Within HSE06 on r2SCAN geometries, an O atom (bonded to 4 In; 2.97 Å from the defect) at an O vacancy (charge 0; the missing O was bonded to 2 In and 1 Ga; nearest metals In at 2.4 Å, In at 2.5 Å, Ga at 3.1 Å, Ga at 3.4 Å and In at 3.5 Å) in low-density amorphous structure of InGaZnO₄ at 5.24 grams per cubic centimetre (remark: such values missed their lab check; a learned potential made the glass) is found to have a C_Q(¹⁷O) of -2.87 MHz.